Simulation summary

Crystal & System & Method & Shortest edge of the pseudocubic cell [Å] & Middle edge of the pseudocubic cell [Å] & Longest edge of the pseudocubic cell [Å] \\
\hline
antipolar orthorhombic (Pbca) ZrO2 with Y on 12.5% of the cation sites and compensating vacancies on 3.12% of the O sites, with the dopants filling adjacent cation planes in turn, normal to the polar phase's b axis & no external stress, supercell composition Zr28Y4O62 & DFT-LDA & 5.044 & 5.077 & 5.198 \\